CdZnSnO4 in Imma was studied in PBE (remark: doubtful: it includes the strain energy of another functional's geometry), where its ΔHf equals -1.3 eV atom⁻¹.
Within PBE, V7WCN5 in Amm2, No. 38 (remark: doubtful) is found to have a ΔHf of -0.8 eV atom⁻¹.
Within PBE+rVV10L, ordered Zr0.5Ti0.5Si in Pmc21, No. 26 (remark: doubtful: it includes the strain energy of another functional's geometry) is found to have a ΔHf of -0.8 eV atom⁻¹.
CsCu3O2 in P-3m1, No. 164 was studied in PBE, where its ΔHf equals -0.8 eV atom⁻¹.